DFT results

At the r2SCAN meta-GGA level, the Y9Co8Ga7(1 0 1) surface (space group Pm) shows a surface energy of 1.2 J/m².

According to r2SCAN meta-GGA, the SnIrBr5(0 1 0) surface (space group C2/m) has a surface energy of 0.0 J/m².

At the r2SCAN+rVV10 level, the (10-1) surface of Na4TiTeSe3 (space group P21) shows a surface energy of 0.3 J/m².

At the r2SCAN meta-GGA level, the Rb3Mo10N15(1 0 0) surface (space group Amm2) shows a surface energy of 0.5 J/m².

According to r2SCAN meta-GGA, the Sr2Pt(1 0 2) surface (space group Pnma) has a surface energy of 0.5 J/m².

At the r2SCAN meta-GGA level, the Hf3O3N2(1 1 0) surface (space group Cmc21) shows a surface energy of 1.2 J/m².

At the r2SCAN meta-GGA level, the TaNi6Te2(0 0 1) surface (space group I4mm) (treated as non-magnetic) shows a surface energy of 0.4 J/m².

At the r2SCAN+U level, the MgTiVO4(1 0 2) surface (space group P4122) (remark: may be polar) shows a surface energy of 1.6 J/m².